Compound	Space group	Case	Method	Remark	Surface energy σ [J/m²]
InGaAl3Sb5	Imm2	(010) surface, 4.4 Å film	r2SCAN+SOC	doubtful: it includes the strain energy of another functional's geometry	0.48
NbMoO4	I-4m2	(100) surface, 6.0 Å film	HSE	doubtful: it includes the strain energy of another functional's geometry	1.21
Ta1 Ti5	No. 189	(10-10) facet, 13.0 Å slab	GGA-PBEsol	-	2.03
Mo1 Ta2	No. 12	(100) facet, 4.0 Å slab	HSE	doubtful: it includes the strain energy of another functional's geometry	3.19
Ag1 Te8 V4	No. 216	(001) facet, 5.4 Å slab	MACE-MPA-0 (machine-learned potential)	-	0.20
Cs2TlSb	Imm2	(010) surface, 9.4 Å film	PBEsol+D3(BJ)	doubtful: it includes the strain energy of another functional's geometry	0.38
Ca1 Cs2 I4	No. 139	(100) facet, 6.0 Å slab	GGA-PBEsol	-	0.10
B2 Ba1 Ir1 Rh1	No. 119	(100) facet, 5.8 Å slab	HSE12s	doubtful: it includes the strain energy of another functional's geometry	1.66
Ag1 In4 Mg5	No. 123	(110) facet, 4.6 Å slab	r²SCAN	-	0.66
Si6 V1 W2	No. 71	(010) facet, 3.9 Å slab	r2SCAN+rVV10	doubtful: it includes the strain energy of another functional's geometry	2.67
Ba3Ag4Sn2	C2/m	(010) surface, 9.6 Å film	HISS	doubtful: it includes the strain energy of another functional's geometry	0.61
Al4 Cu1 Ru1	No. 123	(101) facet, 6.7 Å slab	PET-OMAD-S (machine-learned potential)	-	1.14